DFT results

Be2CuScTe4 (I-42m), on the lattice of Be2CuGaTe4 by hybrid DFT (HSE06) → compression modulus 69 GPa
SrCl2 (R-3m) by DFT-LDA (remark: doubtful: it relaxed to a cell whose proportions differ from the given one's by over 8%) → compression modulus 27 GPa [experiment: SrCl2 (fluorite, Fm-3m): bulk modulus 33.5 GPa (300 K, adiabatic, from single-crystal constants, pulse ultrasonic elastic constants)]
Ti₂Co₃NiSi₄ (C222, orthorhombic) by DFT (PBEsol) → compression modulus 192 GPa
Mg4La4BiAs3O2 (Amm2), on the lattice of Mg4La4BiSb3O2 by DFT (r2SCAN) → compression modulus 49 GPa
ScZn₂Ga (Cmcm, orthorhombic) by PET-OMat-S (machine-learned potential) → compression modulus 80 GPa
La₃Cu₂Sn₄ (C2/m, monoclinic), fixed La₃Au₂Sn₄ cell by DFT (PBEsol) → compression modulus 53 GPa
CaCuTe₂ (P4/mmm, tetragonal) by MACE-MPA-0 (machine-learned potential) → compression modulus 42 GPa
B₂Al₃As₄Sb (Imm2, orthorhombic) by DFT (PBEsol) → compression modulus 83 GPa